1. Au2AgSn4 (R-3m): v2-sregTM density of states N(E) averaged over approximately EF ± 0.4 eV 0.408 states/eV per atom
2. FePd7 (Fmmm): HSE06 density of states N(E) averaged over approximately EF ± 0.4 eV 0.485 states/eV per atom, spin polarisation near the Fermi level -54.79 %, highest spin magnetic moment among all atomic sites 3.847 μB
3. ordered In0.5Ga0.5Sb (C222), neutral vacant Ga site (site 1 of 2), 36-atom supercell: WC density of states N(E) averaged over approximately EF ± 0.4 eV 0.436 states/eV per atom
4. TaMoN (P4/nmm), Ta-site Re, substitution level 1/8: r2SCAN density of states N(E) averaged over approximately EF ± 0.4 eV 0.319 states/eV per atom
5. Sc3AsS2 (P-3m1), As-site P, substitution level 1/4: SOGGA density of states N(E) averaged over approximately EF ± 0.4 eV 0.412 states/eV per atom
6. Mg4RhCu3 (P4/mmm): r2SCAN density of states N(E) averaged over approximately EF ± 0.4 eV 0.381 states/eV per atom
7. alpha-Ti (P63/mmc), Ir substituting for Ti, 1 in 36: r2SCAN+SOC density of states N(E) averaged over approximately EF ± 0.4 eV 1.189 states/eV per atom
8. Rh5Pt2 (I4/mmm), neutral vacant Rh site (site 3 of 3), 35-atom supercell: HSE06 density of states N(E) averaged over approximately EF ± 0.4 eV 0.973 states/eV per atom
9. IrRhCo2 (I-4m2): PBEsol density of states N(E) averaged over approximately EF ± 0.4 eV 1.398 states/eV per atom, spin polarisation near the Fermi level -9.94 %, highest spin magnetic moment among all atomic sites 1.107 μB
10. Ta4V5WC5 (P3m1): PBEsol density of states N(E) averaged over approximately EF ± 0.4 eV 0.466 states/eV per atom
11. Mo2NiAl9 (P1), neutral Mo on the Al site (site 5 of 5), 36-atom supercell: r2SCAN density of states N(E) averaged over approximately EF ± 0.4 eV 0.452 states/eV per atom
12. Ca2PtAu (P4/mmm), Au-site In, substitution level 1/8: HSE12s density of states N(E) averaged over approximately EF ± 0.4 eV 0.355 states/eV per atom
13. HfZr5P6 (C2/m): HSE06 density of states N(E) averaged over approximately EF ± 0.4 eV 0.431 states/eV per atom
14. Ti2Pt9Ge (P4/mmm), neutral O at an interstitial site, 24-atom supercell: PBEsol density of states N(E) averaged over approximately EF ± 0.4 eV 0.596 states/eV per atom
15. Ti8Si2CN3 (Cm): r2SCAN density of states N(E) averaged over approximately EF ± 0.4 eV 0.473 states/eV per atom, E_mix (ref. Ti4SiN2 and Ti4SiC2, both Cmcm) -7.116 meV/atom
16. CoAg2CuSn4 (P2/m), neutral Co on the Ag site (next to 2 Co and 6 Sn), 32-atom supercell: PBEsol density of states N(E) averaged over approximately EF ± 0.4 eV 0.547 states/eV per atom
17. cobalt sulfarsenide (Pmn2_1): HSE06 density of states N(E) averaged over approximately EF ± 0.4 eV 0.008 states/eV per atom
18. Ag2Au6Sn (Immm): HSE06 density of states N(E) averaged over approximately EF ± 0.4 eV 0.232 states/eV per atom, E_mix (ref. Ag8Sn and Au8Sn, both I4/mmm) -36.91 meV/atom
19. LaPd4Ag2 (I4/mmm), neutral Ag vacancy, 28-atom cell: PBEsol density of states N(E) averaged over approximately EF ± 0.4 eV 0.435 states/eV per atom
20. CaPt3B (Pm), neutral vacant Ca site, 30-atom supercell: r2SCAN+SOC density of states N(E) averaged over approximately EF ± 0.4 eV 0.375 states/eV per atom
21. HfVS4 (P-3m1), Hf-site Sb, substitution level 1/6: HSE06+D3(BJ) density of states N(E) averaged over approximately EF ± 0.4 eV 0.109 states/eV per atom, spin polarisation near the Fermi level 50.64 %, total spin magnetic moment of the cell 6.084 μB, highest spin magnetic moment among all atomic sites 1.179 μB
22. Ti3ZnAl (C2/c), Al-site Si, substitution level 1/6: r2SCAN density of states N(E) averaged over approximately EF ± 0.4 eV 0.907 states/eV per atom
23. MgScNi4 (F-43m), neutral vacant Mg site, 24-atom supercell: revTPSS density of states N(E) averaged over approximately EF ± 0.4 eV 0.861 states/eV per atom
24. Cu2NiSn (P4/nmm): SOGGA11 density of states N(E) averaged over approximately EF ± 0.4 eV 0.458 states/eV per atom
25. HfCrAlC (P-6m2): HSE06 density of states N(E) averaged over approximately EF ± 0.4 eV 0.261 states/eV per atom, spin polarisation near the Fermi level 1.51 %, highest spin magnetic moment among all atomic sites 2.320 μB
26. ZrRh5Si (P4/mmm): PBEsol density of states N(E) averaged over approximately EF ± 0.4 eV 0.878 states/eV per atom
27. ordered Ca4As2.5P0.5 (I-4), As-site Si (site 1 of 2), substitution level 1/10: r2SCAN density of states N(E) averaged over approximately EF ± 0.4 eV 0.471 states/eV per atom
28. YZn2Ga2 (P4/nmm), neutral Ga on the Zn site (4-fold site), 30-atom supercell: HSE12 density of states N(E) averaged over approximately EF ± 0.4 eV 0.184 states/eV per atom
29. Ta5W3 (Im-3m): BLYP density of states N(E) averaged over approximately EF ± 0.4 eV 1.000 states/eV per atom
30. PtAl3 (Cmcm), neutral vacant Al site (3-fold site), 32-atom supercell: PBEsol density of states N(E) averaged over approximately EF ± 0.4 eV 0.325 states/eV per atom
31. Cr3Si (Pm-3n), Sb substituting for Cr, 1 in 24: PBEsol density of states N(E) averaged over approximately EF ± 0.4 eV 0.747 states/eV per atom
32. HfNbCr4 (F-43m), Mn substituting for Cr, 1 in 16: r2SCAN density of states N(E) averaged over approximately EF ± 0.4 eV 0.736 states/eV per atom